Computed values

HSE06 with spin–orbit coupling predicts that the CdSe–Zn0.1875Cd0.8125S0.6875Se0.3125 heterointerface, coherently strained to (001)-oriented Zn0.125Cd0.875Se has an electron barrier from the first layer into the second of 0.188 eV, a hole barrier from the first layer into the second of 0.209 eV, a calculated first layer's gap of 1.37 eV and a calculated second layer's gap of 1.77 eV.

HSE06 with spin–orbit coupling gives GaAs0.6875Sb0.3125/Al0.6875Ga0.3125As0.6875Sb0.3125 on InP(001) an electron barrier from the first layer into the second of 0.507 eV, a hole barrier from the first layer into the second of 0.368 eV, a calculated first layer's gap of 0.628 eV and a calculated second layer's gap of 1.50 eV.